DFT results

RPBE//rev-vdW-DF2 run on net process consuming one MoCl5(g) and 5/6 Al(CH3)3(g) and releasing 5/6 AlCl3(g) and 5/2 CH3Cl(g) per atom of solid Mo deposited (remark: this method missed its lab check, putting depositions too far uphill) finished: ΔE_elec of reaction = -1.33 eV, ΔG_rxn (200 °C, each gas at 1 bar) = -2.00 eV, ΔG_rxn (300 °C, each gas at 1 bar) = -2.14 eV, ΔG_rxn (400 °C, each gas at 1 bar) = -2.28 eV